First-principles data

Task: estimate the collision-limit rate theory on PBE0-D3(BJ)//ωB97X-D3(BJ) result for the protonolysis reaction AlCl3 + CH3CH(CH3)OH → Al(CH3CH(CH3)O)Cl2 + HCl in the gas phase (remark: the same calculation in ωB97M-V missed its lab check on rates; no saddle was found, and the real rate may be far lower; the pair may be trapped as a complex).
Answer: log10 of the upper-bound bimolecular rate constant in cm³/(molecule·s) at 100 °C (high-pressure limit) -13.0, log10 of the upper-bound bimolecular rate constant in cm³/(molecule·s) at 200 °C (high-pressure limit) -12.6, log10 of the upper-bound bimolecular rate constant in cm³/(molecule·s) at 300 °C (high-pressure limit) -12.3 and log10 of the upper-bound bimolecular rate constant in cm³/(molecule·s) at 400 °C (high-pressure limit) -12.1

Q: What does rev-vdW-DF2 give for the band of the antisymmetric Si-Cl stretch of Cl bonded to Si (mixed with the motion of the slab's own bonds; the higher in wavenumber of 2 such; one mode per cell) at the reacting site after the step O-H* + SiCl4 → O-SiCl3* + HCl on amorphous SiO2 with a surface OH density of 4.1 nm⁻² (cell area 1.5 nm²) (remark: one small patch, and a learned potential made the glass; the product may have lower forms)?
A: The average interatomic distance in the bonds that stretch is 2.028 angstrom.

Task: estimate the optB88-vdW//r2SCAN+rVV10 result for the reaction O-H* + MoCp2H2 → O-MoH2(C5H5)* + CpH (MoCp2H2 = bis(cyclopentadienyl)dihydridomolybdenum) at a full inhibitor layer of acetic acid (bound by AcOH + OH* → C2H3O2* + H2O; 5.4 per nm²) on a-Al2O3 (7.2 OH/nm²) (1.11 nm² supercell) (remark: not checked against measurements; one patch of a glass that a learned potential made; the reference layer relaxed to a lower form; the slab has a lower form).
Answer: transition-state energy relative to the separated reactants 3.24 eV, activation barrier from the adsorbed state 4.03 eV, inhibitor-induced shift in transition-state energy (inhibited minus uninhibited surface, each at its best site) 2.92 eV, adsorbed-product state energy with respect to the isolated reactants 1.83 eV and E(separated products) − E(separated reactants) 2.62 eV

Q: What does HSE06 ΔSCF on r2SCAN+rVV10 geometries give for a C atom (in C6H16HfN2; bonded to 3 H and C; C-C 1.52 Å) of the adsorbed product of the step O-H* + O-Hf(NEtMe)3* → (O)2Hf(NEtMe)2* + HNEtMe (earlier: Hf(NEtMe)4 binds at O-H and loses NEtMe as HNEtMe) on monoclinic HfO2(-111) hydroxylated to 2.3 bridged and 2.3 terminal OH groups/nm² (surface concentration Γ = 0.76 nm⁻²) (remark: not checked against measurements; the product may have lower forms)?
A: The carbon 1s core-electron binding energy shift (ΔCEBE) from the C site with 3 H and one C as bonded neighbours in an isolated TEMAH molecule is -0.12 eV.

Task: estimate the B2GP-PLYP-D3(BJ)//ωB97X-D3(BJ) result for gas-phase negative ion formation via e⁻ + SnH2(C2H4) → SnH(C2H4)⁻ + H (remark: not checked against measurements).
Answer: 0 K thermochemical threshold energy 1.24 eV

Task: estimate the rev-vdW-DF2 result for Ta(HI)(NH)I* on the N-terminated ε-TaN(10-11) surface.
Answer: shortest Ta–N bond length between adsorbate and surface 2.11 angstrom, nearest-neighbor distance from adsorbate Ta to surface Ta 2.73 angstrom, shortest I–Ta bond length between adsorbate and surface 2.91 angstrom, shortest N–Ta bond length between adsorbate and surface 2.16 angstrom, max. Ta-I bond length (adsorbate) 2.87 angstrom and intramolecular I–H bond length of the adsorbed species 1.72 angstrom

Task: estimate the RPBE//rev-vdW-DF2 result for Al(C2H5)2Cp adsorbed on Al/Ir-terminated IrAl(110) (remark: the same calculation in rev-vdW-DF2 missed its lab check on binding energies).
Answer: ΔG of adsorption at 200 °C and a pressure of 10 Pa, harmonic adsorbate model 0.53 eV, ΔG of adsorption at 300 °C and a pressure of 10 Pa, harmonic adsorbate model 0.88 eV and ΔG of adsorption at 400 °C and a pressure of 10 Pa, harmonic adsorbate model 1.23 eV

Task: estimate the HSE06 result for Sc-doped, O-deficient Pca2_1 HfO2 with Sc on 6.25% of cation sites and O vacancies on 1.56% (charge-compensating) plus 3.12% (uncompensated) of the O sites (stress-free, one Hf30Sc2O61 SQS, monodomain, 1 = long axis, 3 = polarization direction with fluorite as the nonpolar reference) (remark: not checked against measurements).
Answer: piezoelectric tensor component d33 -2.2 pm/V, piezoelectric tensor component d31 -3.4 pm/V, piezoelectric tensor component d32 -1.3 pm/V, piezoelectric tensor component d15 -3.5 pm/V, piezoelectric tensor component d24 5.5 pm/V and clamped-film piezoelectric coefficient d33,f along c -3.47 pm/V

Q: What does r2SCAN+rVV10//rev-vdW-DF2 give for the decomposition reaction Mo(C6H6)2(g) → Mo(s) + 2C6H6(g) (remark: this method missed its lab check, putting depositions too far uphill)?
A: The ZPE-uncorrected reaction energy (electronic energies only) is -1.48 eV, the Gibbs reaction energy at 200 °C, all gases at 1 bar each is -2.25 eV, the Gibbs reaction energy at 300 °C, all gases at 1 bar each is -2.41 eV and the Gibbs reaction energy at 400 °C, all gases at 1 bar each is -2.57 eV.

Q: What does r2SCAN-D4//ωB97X-D3(BJ) give for the vapor-phase ligand metathesis of Nb(CH3)3Cl2 with Si2H6 giving NbH(CH3)3Cl and SiH3SiH2Cl (remark: not checked against measurements)?
A: The ΔH‡(298 K) relative to separated reactants on the singlet surface is 95.2 kJ/mol.

Q: What does HSE06 ΔSCF on r2SCAN geometries give for an In atom (with a share of the trapped electrons; neighbours O at 2.13, 2.23, 2.32 and 2.64 Å; nearest metal In at 2.88 Å; 2.04 Å from the defect) at an O vacancy holding one H (charge -1; as H on metal; the missing O was bonded to 4 In; nearest metals In at 2.0 Å, In at 2.1 Å, In at 2.2 Å, In at 2.8 Å and Ga at 3.3 Å) in amorphous In-Ga-O with In:Ga = 1:2 (remark: not checked against measurements; a learned potential made the glass; metals trap two of the electrons, and in HSE06 such forms are almost never as stable as charge +1; without the cell's charged background, about 0.2 eV higher per unit of positive charge)?
A: The In 3d core-level binding energy shift relative to the In average in the defect-free film is -0.06 eV.

Task: estimate the RPBE//rev-vdW-DF2 result for CH3CCHC(ads) → CH2CCHC(ads) + H(ads) on the Rh(111) surface.
Answer: reaction barrier measured from the adsorbed reactant 0.59 eV

Q: What does LC-ωPBE-D3(BJ)/SMD//B3LYP-D4 give for the H2SO4-assisted Si-O hydrolysis step in aqueous etching of SiO2 (modeled by the Si(OH)3-OSiH3 cluster) (3 extra explicit H2O, [preassociated etchant] = 1 M, associative mechanism) (remark: this method missed its lab check; in ωB97M-V/SMD it lies below a neighboring minimum, so is no barrier from that side)?
A: The G(TS2) − G(separated reactants) for H transfer at 25 °C is 68.3 kJ/mol and the TS3 free energy vs. free reactants (Si-O bond rupture, 25 °C) is 74.8 kJ/mol.

Q: What does HSE06 (partly with r2SCAN force constants) + T-matrix and Boltzmann transport give for a Cu interstitial defect in cubic In2O3 (q = +1, no scattering by free electrons or holes) (remark: the same calculation in r2SCAN missed its lab check on dopants that give free carriers; the defect's scattering is probably a little low)?
A: The defect concentration nd that lowers κL by 10% at 300 K is 9.3e+18 per cm³ and the defect concentration nd that lowers κL by 50% at 300 K is 2.2e+20 per cm³.

Q: What does HSE06 give for interstitial O in amorphous In-Ga-Zn oxide (In:Ga:Zn = 3:1:1) (at a site where it rests at charge 0 as a peroxide ion, with O bonded to In at 2.19 Å, In at 2.24 Å, and O bonded to Zn at 2.05 Å, In at 2.21 Å, In at 2.22 Å, Fermi level at the conduction band minimum, against ½O2) (remark: a learned potential made the glass; not checked against measurements, and a related check on crystals missed; one site in one model)?
A: The E^f (q = 0) is 1.01 eV and the E^f (q = -2) is -0.17 eV.

Q: What does r2SCAN ΔSCF on HSE06 geometries give for an O atom (bonded to 2 Al at 1.78 to 1.81 Å and 1 Zn at 2.20 Å; 4.1 Å from the defect's centre; 0.6 Å into the amorphous Al2O3 from the interface) at an O vacancy with 2 N in place of 2 O beside it (charge +3; spin moment 1 μB; 1.3 Å into the amorphous Al2O3 from the interface) in a stack of amorphous Al2O3 on amorphous InGaZn4O7 (remark: atoms' shifts narrowly missed their lab check; one small model of the interface; the mean of any spin-split line; includes a wider rearrangement of the stack; atoms move off their sites)?
A: The O 1s core-level shift relative to the same atom in the defect-free structure is 1.49 eV.

Q: What does r2SCAN+rVV10 give for the reaction O-H* + O-Hf(NEtMe)3* → (O)2Hf(NEtMe)2* + HNEtMe (later ligand exchange; following O-H* + Hf(NEtMe)4 → O-Hf(NEtMe)3* + HNEtMe; the grafted Hf is bonded to two O of the surface) on hydroxylated monoclinic ZrO2(-111), with 4.5 bridging OH per nm² (1.33 nm² cell)?
A: The net Bader charge of the reacting Zr atom at the saddle point is 2.65 e, the net Bader charge of the reacting O atom at the saddle point is -1.30 e, the net Bader charge of the reacting H atom at the saddle point is 0.56 e, the net Bader charge of the reacting Hf atom at the saddle point is 2.51 e and the net Bader charge of the reacting N atom at the saddle point is -1.24 e.

Task: estimate the HSE06-D3(BJ)//r2SCAN+rVV10 result for the reaction NH2* + Si(OH)(OtBu)3 → C12H27O4Si* + NH3 (Si(OH)(OtBu)3 = tris(tert-butoxy)(hydroxy)silane) on a-Si3N4 surface bearing 4.3 NH2 groups and 4.3 NH groups per nm² (1.16 nm² supercell) (remark: r2SCAN+rVV10 missed its lab check on barriers; a lower path may exist; crowded by its periodic images; its edge-sharing tetrahedra may be unusually reactive; one patch of a glass that a learned potential made; the slab has a lower form).
Answer: activation barrier from the adsorbed state 1.25 eV and transition-state energy relative to the separated reactants -0.33 eV

Q: What does r2SCAN with HSE06 band edges + a hydrogenic model with r2SCAN's band mass give for Zr incorporated on the Sr sublattice in cubic TiSrO3 in No. 221 (best-case growth conditions for incorporation, μ_Zr = -1.88 eV and μ_Sr = -2.26 eV with the elemental standard states as zero) (remark: not checked against measurements)?
A: The ΔEf(q = +1) with the Fermi energy at the VBM is -2.08 eV and the ΔEf(q = 0) with the Fermi energy at the VBM is 1.25 eV.

Task: estimate the harmonic transition-state theory on optB88-vdW//rev-vdW-DF2 result for surface decomposition of SiFCH3* to SiCH3* + F* on the Si termination of Mo3Si(110) (remark: the same calculation in rev-vdW-DF2 missed its lab check on barriers).
Answer: 200 °C forward rate constant, log10(k/s⁻¹) 7.0, 300 °C forward rate constant, log10(k/s⁻¹) 7.9, 400 °C forward rate constant, log10(k/s⁻¹) 8.6 and log10 of the reverse reaction rate per site in s⁻¹ at unit coverages and 300 °C 7.4

Task: estimate the RPBE-D3//r2SCAN+rVV10 result for OH adsorbed on the clean InP(110) surface (coverage 0.68 × 10¹⁴ cm⁻², molecular state) (remark: the same calculation in r2SCAN+rVV10 missed its lab check).
Answer: E_ads (negative for stable adsorption) -2.02 eV

Q: What does r2SCAN+rVV10 give for a freestanding (001) film of orthorhombic TiO2 (brookite, space group Pbca) with a thickness of 6 cation layers (planes indexed using lattice constants 9.2, 5.4, 5.1 Å, after adsorption of 5 H2O on each face of the 50 Å² cell) (remark: not checked against measurements; some molecules are loosely bound and turn easily; sensitive to the arrangement of H; the k-mesh can miss a band edge)?
A: The electron affinity (E_vac − bulk EC), higher-E_vac face is 4.00 eV and the electron affinity E_vac − EC (bulk EC, lower of the two faces' vacuum levels) is 3.26 eV.

Q: What does ωB97M-V/C-PCM//B3LYP-D4 with no outer waters give for the aqueous equilibrium [Ce(H2O)8]³⁺ + C3H2O4²⁻ ⇌ [Ce(C3H2O4)(H2O)8]⁺ (ligand, in any protonation state: malonate) (remark: the same calculation in ωB97M-V/SMD missed its lab check)?
A: The log stability constant (log₁₀ K) at 25 °C is 24.4.

Task: estimate the r2SCAN result for a pair made of a H interstitial defect and a native C interstitial in 4H-SiC in No. 186 (4H polytype, charge +1, Cs symmetry, local vibrational mode: the 5th highest of 6, mostly of atoms other than the defect's H and C) (remark: may lie within the host's longitudinal optical band).
Answer: harmonic vibrational frequency 968 1/cm